Computed values

Compound, Symmetry, Case, Functional, Remark, Result
PdTeI, P4_2/mmc, "point defect Co_Pd, 1/8 substitution", r²SCAN, -, a 7.946 Å; lattice constant c 5.690 Å; average distance from the dopant site to its 6 nearest neighbors 2.575 Å; atomic volume change ΔΩ/Ω0 -1.022 %
CdGaAsS, R3m, "(11-20) surface, 16.2 Å film", HSE, -, EA 3.9 eV
Sc2Cu2Sn (110) surface, Cmmm, 11.8 Å thick film, HSE, -, calculated E_gap 0.0 eV
Sc4InGa3N8, P3m1, "neutral N vacancy (site 8 of 8), 48-atom cell", GGA-PBEsol, "doubtful: the moment doesn't fit the electron count, so bands are partly filled on this k-mesh", total spin magnetic moment of the cell 0.875 μB; largest local magnetic moment (spin contribution) 0.068 μB
InBN2, I-42d, -, HSEsol, -, calculated E_gap 3.1 eV
CoCrFeO4, Imma, "point defect Pb_Fe, 1/4 substitution", r²SCAN, not the ground state, energy of substitution 1.8 eV
In2Al2AsSb3, P1, "neutral point defect Al_As, 32-atom supercell, elemental reference states", MACE-MPA-0 (machine-learned potential), -, energy of formation 1.5 eV
HfZr3Se6Te2, P3m1, "point defect P_Se (site 2 of 6), 1/18 substitution", r²SCAN, doubtful: it includes the strain energy of another functional's geometry, energy of substitution 1.6 eV